Simulation summary

When the Be_{Cd} defect in chalcopyrite cadmium silicon arsenide (space group I-42d, #122) (on 1 of 8 sublattice sites) is calculated with r2SCAN, the substitution energy is 0.3 eV.
When the P_{C} defect (site 1 of 3) in tetragonal TiHfCN (space group P4mm, #99) (on 1 of 12 sublattice sites) is calculated with HSE06, the substitution energy is 2.6 eV.
When Pt substituting for Au in Au2Sn3 (space group R-3c) (1 in 12) is calculated with HSE06, the substitution energy is -1.2 eV.
We ran r2SCAN on the As_{Si} defect (4-fold site) in tetragonal Ba2MgAu4Si3 (space group P-4m2, #115) (on 1 of 12 sublattice sites) and found that its substitution energy is -0.7 eV.
We ran PET-OMat-S (machine-learned potential) on Cu substituting for Ni (next to 8 Al and 6 Ni) in RuNi3Al4 (space group P4/mmm) (1 in 12) and found that its substitution energy is 0.8 eV.
When Mn substituting for Nb (site 1 of 2) in Nb3Ni5Sb5 (space group C2) (1 in 6) is calculated with r2SCAN, the substitution energy is 1.3 eV.
When the N_{P} defect in trigonal In6PAs2Sb3 (space group P3m1, #156) (on 1 of 4 sublattice sites) is calculated with r2SCAN, the substitution energy is 2.2 eV.
We ran r2SCAN+SOC on Cd substituting for W in MnP-type WP (space group Pnma) (1 in 16) and found that its substitution energy is 2.4 eV.